Computed values

r2SCAN+rVV10 run on wurtzite-phase Al₀.₇₅Y₀.₂₅N (0001) layer between two grounded C-terminated TaC (111) contacts, 8 cation planes thick, ordered alloy with zigzag chains of the rarer cation, rock-salt TaC strained to fit the film, abrupt single-domain model (remark: not checked against measurements; the electrode is strained by up to 6.2%) finished: out-of-plane polarization ratio P_mid-film/P_bulk = 104 %
harmonic transition-state theory on r2SCAN+rVV10//rev-vdW-DF2 run on RhH(CO)₄* → RhH(CO)₃* + CO* on NH/Rh(111) (NH precoverage = 6.0 nm⁻²), 1.01 nm² cell (remark: the same calculation in rev-vdW-DF2 missed its lab check on clean surfaces' barriers; no saddle, as the path falls straight to the products; the slab's lower magnetic state isn't used; may be too fast, as any rise to the separated fragments isn't counted) finished: log10 γ (reaction probability per gas-phase collision with the surface, no blocking by the layer, 300 °C) = 0.0